## Sc4PdZnAl2 (R-3m)
r2SCAN results
remark: metallic, and in good metals electrons carry most of the heat
ratio of bulk modulus to shear modulus: 2.07
longitudinal acoustic velocity: 5.72 km/s
transverse sound velocity: 3.10 km/s
average sound velocity: 3.46 km/s
TD: 387 K
minimum lattice contribution to the thermal conductivity: 0.93 W/mK

## MgGa (No. 123)
r2SCAN results
optical absorption per unit volume of a small spherical particle in water between 400 and 700 nm: 8.5 μm²/μm³
optical absorption per unit volume of a small spherical particle in water between 700 and 1350 nm: 2.6 μm²/μm³

## Fr4Ca3Cl10 (No. 139)
r2SCAN+rVV10 results
number of 3p electrons per chlorine atom in filled states: 5.8
Cl 3p-band center vs. VBM (occupied states): -0.85 eV

## SrNiPdGe2 (No. 119)
r2SCAN results
g(EF): 0.59 per eV per atom

## Y2MnInC (No. 123)
r2SCAN results
volume per atom: 20.2 Å³ per atom

## GdTc4Ge2 (No. 65)
r2SCAN results
shortest Ge–Ge distance: 2.50 Å
shortest Tc–Tc distance: 2.52 Å
distance between the nearest gadolinium and germanium atoms: 3.17 Å

## NaYPaS4 (No. 74)
r2SCAN+rVV10 results
spontaneous magnetization: 0.061 T

## K4PaPu3O12 (I4/mmm)
HSE06 results
computed VBM–CBM gap: 2.40 eV

## Y6PtCu2 (Immm)
r2SCAN results
number of 4d electrons per yttrium atom in filled states: 2.1
centre of gravity of the occupied Y 4d states with respect to the Fermi energy: -1.54 eV
number of 5d electrons per platinum atom in filled states: 8.9
centre of gravity of the occupied Pt 5d states with respect to the Fermi energy: -3.48 eV
number of 3d electrons per copper atom in filled states: 9.7
centre of gravity of the occupied Cu 3d states with respect to the Fermi energy: -3.42 eV

## Sr2NF (No. 160)
r2SCAN results
E above hull: 60 meV atom⁻¹
cohesive energy: 4.33 eV/atom
crystal density: 4.54 g/cc

## MoCrNi2 (No. 139)
r2SCAN results
ħω_p (intraband, unscreened): 3.13 eV
lowest bare plasma energy over all polarisations: 2.96 eV
first (lowest) plasmon energy: 15.18 eV
localized surface plasmon resonance quality factor −ε1/ε2 at 633 nm: 0.04
solar absorptance at zero transmittance: 35 %
fraction of daylight transmitted by a 10-nm-thick film: 11 %

## MgZrCoPt (F-43m)
r2SCAN results
g(EF): 0.35 per eV per atom

## KSrPSe4 (No. 11)
r2SCAN+rVV10 results
hole effective mass along [010]: 0.33 m_0
effective hole mass along a direction tilted 11° from the c axis: 5.8 m_0
mh* (11° from a*): 16 m_0

## Ti4TaAl3 (P4/mmm)
r2SCAN results
remark: metallic, and in good metals electrons carry most of the heat
ratio of bulk modulus to shear modulus: 2.30
longitudinal acoustic velocity: 5.86 km/s
transverse sound velocity: 3.08 km/s
average sound velocity: 3.44 km/s
TD: 403 K
minimum lattice contribution to the thermal conductivity: 1.0 W/mK

## Zr3NiRu2 (No. 123)
r2SCAN results
partial DOS of Zr 4d states at EF per eV and Zr atom: 0.38
partial DOS of Ni 3d states at EF per eV and Ni atom: 0.37
partial DOS of Ru 4d states at EF per eV and Ru atom: 0.20

## YCoAl4 (No. 63)
r2SCAN results
Im ε_inter at ħω = 3 eV: 18
Im ε_inter at ħω = 5 eV: 8.9

## Rb2VBr4Cl2 (No. 139)
r2SCAN+U+rVV10 results
distance between the nearest vanadium and chlorine atoms: 2.26 Å
distance between the nearest vanadium and bromine atoms: 2.52 Å
distance between the nearest rubidium and bromine atoms: 3.56 Å

## CeRhSi2 (No. 63)
r2SCAN results
partial DOS of Ce 5d states at EF per eV and Ce atom: 0.59
partial DOS of Ce 4f states at EF per eV and Ce atom: 1.99
partial DOS of Rh 4d states at EF per eV and Rh atom: 0.35
partial DOS of Si 3p states at EF per eV and Si atom: 0.26

## CoAsTe (No. 198)
r2SCAN results
r²SCAN bandgap excluding SOC: 0.58 eV

## Ca2Ni3RhGe4 (No. 115)
r2SCAN results
bulk modulus: 114 GPa

## YZrF7 (No. 4)
r2SCAN results
distance between the nearest zirconium and fluorine atoms: 2.01 Å
distance between the nearest yttrium and fluorine atoms: 2.17 Å

## CrRu4Al3 (No. 139)
r2SCAN results
distance between the nearest chromium and ruthenium atoms: 2.55 Å
distance between the nearest ruthenium and aluminum atoms: 2.55 Å

## Bi6HfO8(PO4)2 (No. 5)
r2SCAN results
hole effective mass at 10° from the normal to the ab plane: 2.0 m_0
effective mass of holes at 10° to the a-axis: 7.5 m_0
hole effective mass along [010]: 8.3 m_0

## SrPtSn2 (Cmcm)
r2SCAN results
ρλ along the worst axis: 28.9 ×10⁻¹⁶ Ω m²